compound & case & functional & remark & molecular adsorption energy (negative if bound) [eV] \\
\hline
amorphous SiO$_2$ film surface with an areal OH density of 4.1/nm² & (1-ethyl-1,4-cyclohexadiene)(ethylbenzene)ruthenium adsorbed on a full inhibitor layer of (dimethylamino)trimethylsilane (bound by SiMe3(NMe2) + H* → SiC3H9* + C2H7N; 2.8 per nm²), less one molecule per cell,, 1.45 nm² periodic slab model & r²SCAN+rVV10 & not checked against measurements; one patch of a glass that a learned potential made; the slab has a lower form & -0.86 \\
clean W(110) & MoOCl4 adsorbed on a full inhibitor layer of pyridine (bound by pyridine → C5H4N* + ½ H2; 4.7 per nm²), less one molecule per cell,, 1.48 nm² periodic slab model & optB88-vdW//r²SCAN+rVV10 & not checked against measurements; the inhibitors move aside, over an unknown barrier & -2.32 \\
bare Ru(0001) & (cyclopentadienyl)tris(dimethylamido)hafnium adsorbed on a full inhibitor layer of iodoethane (bound by EtI → C2H4* + I* + ½ H2; 2.5 per nm²), less one molecule per cell,, 1.57 nm² cell & rev-vdW-DF2//r²SCAN+rVV10 & not checked against measurements & -1.77 \\